DFT results

Y$_2$AuPd intermetallic (Fm$\bar{3}$m, No. 225)
functional: DFT-PBEsol
softest optical mode frequency at q = 0 (negative if unstable): 47.60 1/cm
electron-phonon coupling constant λ: 0.674
mean free path of electrons at 300 K: 4.218 nm